DFT results

gaseous Ru(allyl)Br(CO)2⁺, doublet, cation of: (allyl)bromodicarbonylruthenium | ωB97X-D3(BJ) | bond angle ∠(C–Ru–C) 91 degrees | smallest C-Ru-allyl angle 99 degrees | largest C-Ru-allyl angle 120 degrees